Calculated properties

one Ir adatom on the Ti(0001) surface biaxially compressed by 1.5% | transition-state theory on RPBE with PBEsol's prefactor (remark: not checked against measurements) | rate per path of hopping in the easiest direction (25 °C): 2.6e+07 s⁻¹ | rate per path of hopping in the easiest direction (100 °C): 2.5e+08 s⁻¹ | rate per path of hopping in the easiest direction (250 °C): 3.4e+09 s⁻¹ | rate per path of hopping in the easiest direction (400 °C): 1.4e+10 s⁻¹
hydroxylated monoclinic HfO2(-111), with 2.3 terminal OH and 2.3 bridging OH per nm², O atom (bonded to Ru, and to Hf of the surface; one of 2 alike) of intact adsorbed RuO4, coverage 0.76 per nm² | PBEsol ΔSCF on r²SCAN+rVV10 geometries (remark: its lab check passed, but had no case like this; less sure, as electrons probably drifted into a level that the hole pulls down) | core-level O 1s binding energy (from the vacuum level of the adsorbate-free surface, calibrated to one measured line): 535.73 eV | core-level O 1s binding-energy shift (relative to the substrate's own line): 0.38 eV
peroxide O-O dimer (self-trapped holes, defect charge +2) in amorphous Ga-Zn-O (5:1 Ga:Zn), on atoms within a few Å of an O site at the top of the valence band, originally bonded to Ga at 1.86 Å, Zn at 1.96 Å, Zn at 1.97 Å, Ga at 2.14 Å | DD-PBE0 (remark: a learned potential made the glass; not checked against measurements, and a related check on crystals missed; one site in one model) | transition level below conduction band (+2/0): 2.99 eV | transition level above valence band (+2/0): 1.70 eV
Mg2Cu3Si [#194] | PBEsol (remark: not checked against measurements) | product ρλ of resistivity and mean free path (constant mean free path, along a): 20.3 ×10⁻¹⁶ Ω m² | product ρλ of resistivity and mean free path (constant mean free path, along c): 9.19 ×10⁻¹⁶ Ω m² | product ρλ of resistivity and mean free path (constant mean free path, averaged over directions): 14.5 ×10⁻¹⁶ Ω m²
amorphous organosilicate dielectric (SiCOH) averaging 0.67 methyl groups per silicon atom (simulated as Si27C18O45H54), reaction Si-CH3 + NH3 → Si-NH2 + CH4 of one molecule with one Si-CH3 bond, at a typical Si–C linkage of 1.83 Å, target Si bonded to 3 O and 1 C, leaving C to 3 H and 1 Si, with Si–C–X angles of 108°, 111° and 113° | transition-state theory on r²SCAN+rVV10 (remark: not checked against measurements; the glass is a bond-switching model; no tunnelling or back reaction) | log10 of the prefactor in s⁻¹ (including the zero-point term, 25 °C): 14.2 | log10 of the rate constant in s⁻¹ (once the molecule is beside the bond, 400 °C): -6.2 | log10 of the rate per bond in s⁻¹ (in equilibrium with the gas at 1 bar, 400 °C): -11.2 | log10 of the prefactor in s⁻¹ (including the zero-point term, 400 °C): 13.0 | log10 of the rate constant in s⁻¹ (once the molecule is beside the bond, 900 °C): 1.6 | log10 of the rate per bond in s⁻¹ (in equilibrium with the gas at 1 bar, 900 °C): -3.9
non-crystalline InGaZnO4, Ga atom (bonded to 4 O; 3.39 Å from the defect) at an O vacancy (charge +2; the missing O was bonded to 1 Ga and 2 Zn; nearest metals Zn at 1.9 Å, Ga at 2.1 Å, Zn at 2.6 Å, Zn at 2.8 Å and Zn at 3.3 Å) | HSE06 on r²SCAN geometries (remark: such values missed their lab check; a learned potential made the glass; the sign means little, as η is near 1) | quadrupole coupling C_Q of ⁷¹Ga: -30.1 MHz
Si dangling bond (backed by two N and one O) with Sb in place of the Si near the interface of SiO2 on Si3N4, within non-crystalline Si3N4, 0.7 Å from interface no. 2 | HISS (remark: one site in one model; the same calculation in HSE06 missed its lab check) | transition level above valence band of amorphous Si3N4 (0/-1): 3.55 eV | transition level above valence band of amorphous Si3N4 (-1/-2): 4.19 eV
hexagonal GaN (P63mc) in which Te substitutes for 1.39% of the N (dopant concentration 6.1×10²⁰ cm⁻³), periodic dopants in the neutral charge state, lattice vectors of the r2SCAN-relaxed undoped host, spin-orbit effects omitted | LAK on r²SCAN geometries (remark: not checked against measurements) | number of free electrons per dopant: 1